Crystal & Space group & Case & Method & Remark & Result \\
\hline
bare Pt(111) & - & ordered monolayer of the alkyne C10H18 (R-C≡CH → RCC* + ½ H2, R = octyl), 5 molecules per nm², 1 per cell & rev-vdW-DF2 & not checked against measurements & reaction energy per molecule relative to the uncoated surface and gas-phase molecules (negative = favorable) -1.83 eV; monolayer formation energy per unit area from the uncoated surface and the gas (negative if favourable) -9.1 eV/nm²; work function Φ of the uncoated substrate 5.99 eV \\
aluminum nitride & - & Ga-Si pair (Ga$_\text{Al}$–Si$_\text{Al}$), defect charge of -1 & DFT (r2SCAN) & - & Bader charge of one N atom 1.1 Å from the defect center -2.31 e; Bader charge of one N atom 2.1 Å from the defect center -2.40 e; Al Bader charge (mean of 2 atoms, 2.6 Å from defect centre) 2.41 e; N Bader charge (mean of 2 atoms, 2.6 Å from defect centre) -2.25 e; N Bader charge (mean of 2 atoms, 2.9 Å from defect centre) -2.41 e; Bader charge of one Al atom 3.7 Å from the defect center 2.40 e \\
transition state of the gas-phase ligand exchange Mo(CH2CHCH2)Cp(CO)2 + AlH(CH3)2 → MoHCp(CO)2 + Al(CH2CHCH2)(CH3)2 & - & step 1 of 2 on the singlet surface & ωB97X-D3(BJ) & - & Al–C distance (bond formed in the reaction) 2.16 Å; bond order (Mayer) of the Al–C bond formed on going from reactants to products 0.52 \\
amorphous Ga-Zn oxide (Ga:Zn = 1:2) & - & O atom (bonded to 1 Ga and 2 Zn; 3.88 Å from the defect) at interstitial H (charge -1; as a hydroxyl; nearest metals Zn at 2.4 Å, Zn at 2.4 Å, Ga at 2.5 Å, Zn at 2.9 Å and Zn at 3.1 Å) & DFT (r2SCAN) & such values missed their lab check; a learned potential made the glass; metals trap two of the electrons, and in HSE06 such forms are almost never as stable as charge +1; includes a lasting rearrangement of the glass & ¹⁷O quadrupole coupling constant (C_Q) 4.11 MHz; asymmetry η$_{Q}$ of the quadrupole coupling tensor 0.81 \\
2H-MoS2 & P63/mmc & Se on S's site next to interstitial H, 2H polytype, at the measured lattice, charge -1, Cs symmetry, local vibrational mode: the highest of 3, mainly a stretch of S-H & DFT (r2SCAN) & - & kinetic energy distribution (KED) fraction for the H atom in the defect 0.98; modal KE fraction (S neighbour, 1.44 Å from defect H) 0.02; angle between the c axis and the displacement of the defect H atom 51 deg \\
amorphous indium gallium zinc oxide with an atomic ratio of In:Ga:Zn = 2:1:2 & - & Ga atom (bonded to 4 O; 3.54 Å from the defect) at an O vacancy (charge +2; the missing O was bonded to 2 In and 1 Zn; nearest metals In at 2.2 Å, In at 2.3 Å, Zn at 2.5 Å, Zn at 2.9 Å and Ga at 3.5 Å) & DFT (r2SCAN) & not checked against measurements; a learned potential made the glass; without the cell's charged background, about 0.2 eV higher per unit of positive charge; with the core hole its sign may differ & initial-state Ga 1s binding energy relative to the average for gallium in the defect-free film 0.40 eV; initial-state chemical shift of the Ga 1s XPS binding energy from the same atom's defect-free value 0.21 eV \\
Ge monovacancy near the interface between Al$_{2}$O$_{3}$ and Ge(001) & - & Ge region, 7.6 Å from its upper (001) boundary with Al$_{2}$O$_{3}$ (interface no. 1), 4 Ge in the site's first coordination shell & hybrid DFT (HSE06) & one site in one model; a nearby site is lower; a lower state of another sort isn't counted; not converged with the cell's size; this method missed its lab check & thermodynamic transition level ε(-2/-3) relative to the Ge valence band maximum 0.62 eV; separation of the Ge conduction-band bottom from the -2/-3 charge-state transition level, E$_{CBM}$ − ε 0.05 eV; thermodynamic charge-state transition energy (-2/-3) measured from the valence band top of amorphous Al$_{2}$O$_{3}$ 2.90 eV; trap depth below the conduction band of amorphous Al$_{2}$O$_{3}$, -2/-3 transition 2.54 eV \\
OH-terminated α-cristobalite SiO$_{2}$(101) with 4.9 OH nm⁻² as single silanols & - & reaction Ge-O-H* + ZrCl4 → Ge-O-ZrCl3* + HCl (next cycle's ligand exchange; following O-H* + GeCl4 → O-GeCl3* + HCl and then O-GeCl3* + H2O → O-GeCl2(OH)* + HCl and then O-GeCl2(OH)* + H2O → O-GeCl(OH)2* + HCl and then O-GeCl(OH)2* + H2O → O-Ge(OH)3* + HCl; the grafted Ge is bonded to one O of the surface), simulation cell of area 1.63 nm² & RPBE//r²SCAN+rVV10 & r2SCAN+rVV10 missed its lab check on barriers; a lower path may exist & reaction barrier with respect to the adsorbed initial state 0.74 eV; E$_{TS}$ relative to the separated reactants 0.69 eV; reverse barrier from the adsorbed products 0.27 eV; maximum rise in energy from any state to a later one on the full reaction and desorption profile 0.74 eV \\
amorphous Ga-Zn oxide (Ga:Zn = 5:1) & - & Zn atom (bonded to 4 O; 3.54 Å from the defect) at an O vacancy with one H 2.1 Å away (charge -1; as H on metal; the missing O was bonded to 3 Ga; the metals nearest to the vacant site are Ga at 1.5 Å, Ga at 1.7 Å, Ga at 2.5 Å, Ga at 3.5 Å and Zn at 3.5 Å) & DFT (r2SCAN) & not checked against measurements; a learned potential made the glass; metals trap two of the electrons; without the cell's charged background, about 0.2 eV higher per unit of positive charge; with the core hole its sign may differ & initial-state Zn 1s binding energy relative to the average for zinc in the defect-free film 0.14 eV; initial-state chemical shift of the Zn 1s XPS binding energy from the same atom's defect-free value -0.25 eV \\
W(NtBu)2(NMe2)2 adsorbed on bare β-Ga2O3(010) & - & molecular adsorbate, areal density 0.49 nm⁻² & HSE06-D3//r²SCAN+rVV10 & not checked against measurements; the surface is metastable, as it has a lower form & E$_{ads}$ (negative for stable adsorption) -4.31 eV \\
iridium & Fm-3m, No. 225 & vacancy-mediated Os diffusion, occupying the Ir lattice site, associated with a missing Ir atom & RPBE on r²SCAN geometries & not checked against measurements & migration energy for three-dimensional diffusion 3.00 eV; highest transition-state energy among the impurity hops, referenced to the ground-state impurity–vacancy complex 3.00 eV; solute–vacancy binding enthalpy at 0 K (positive when the pair is bound) 0.00 eV \\
amorphous indium gallium zinc oxide with an atomic ratio of In:Ga:Zn = 3:2:1 & - & In atom (bonded to 6 O; 3.20 Å from the defect) at an O vacancy holding two H (charge +2; as one H on metal and a hydroxyl; the missing O was bonded to 2 In and 2 Ga; nearest metals Ga at 1.7 Å, In at 2.3 Å, In at 2.4 Å, Ga at 2.6 Å and In at 3.5 Å) & HSE06 on r²SCAN geometries & such values missed their lab check, which had only other elements; a learned potential made the glass & ¹¹⁵In quadrupole coupling C_Q (eQV_zz/h) 231 MHz \\
tetragonal rutile tin dioxide & - & Ca incorporated on the Sn sublattice, charge +1, spin 3/2, about Cs symmetry, nucleus: O with 2 Sn at 2.13 to 2.14 Å and 1 Ca at 2.32 Å, with the most spin, mean of 3 alike & hybrid DFT (HSE06) & the ground state is unsure & atomic p spin population ρ$_{p}$ (PAW sphere) 0.701 electrons \\
V_O–F pair near the amorphous Al$_{2}$O$_{3}$/1L WSe$_{2}$ heterointerface & - & 1.7 Å into the a-Al$_{2}$O$_{3}$ from interface 1 & r²SCAN+rVV10 & one site in one model; not checked against measurements & passivation energy with atoms taken from or released to F$_{2}$ molecules, E$_{F}$ at mid-gap of 1L WSe$_{2}$ (negative exothermic) -5.42 eV; passivation reaction energy (negative if exothermic) from HF, releasing 1/2 H2 (Fermi level at mid-gap of monolayer WSe2) -2.60 eV \\
wurtzite AlN alloyed with Zn and Zr at 16.7% and 16.7% of the cation sites, respectively & - & ε = +3% (biaxial), (0001) film, Al$_{32}$Zn$_{8}$Zr$_{8}$N$_{48}$ SQS supercell, collective wurtzite-to-wurtzite inversion via the layered-hexagonal geometry & DFT (r2SCAN) & the same calculation in r2SCAN+rVV10 missed its lab check; real films switch at far lower fields & intrinsic coercive field from the maximum slope of the switching path, forward 17.2 MV/cm; backward intrinsic coercive field (maximum-slope estimate from the switching path) 16.5 MV/cm \\
amorphous indium gallium zinc oxide with an atomic ratio of In:Ga:Zn = 2:1:1 & - & In atom (neighbours O at 2.04, 2.09, 2.30 and 2.37 Å; H at 1.73 Å; nearest metal In at 3.34 Å; 1.73 Å from the defect) at an O vacancy holding two H (charge 0; as two H on metals; the missing O was bonded to 3 In; nearest metals In at 1.9 Å, In at 2.1 Å, In at 2.3 Å, In at 3.1 Å and Ga at 3.4 Å) & r²SCAN ΔSCF & not checked against measurements; a learned potential made the glass & ΔBE(In 3d) relative to the In mean in the defect-free film 0.11 eV \\